HSE gives B₅NPSb₃ (space group Cm) an average DOS within approximately ±0.2 eV of the Fermi level of 0.016 states/eV per atom.

r²SCAN predicts that Ca₄HfPtO₈ (space group P2/m) ((010) plane strained biaxially by -1.5%) has a median energy of optical excitations of 8.257 eV, a strain energy Es of 5.472 meV/atom and an average in-plane normal stress (+ tensile, − compressive) of -4.308 GPa.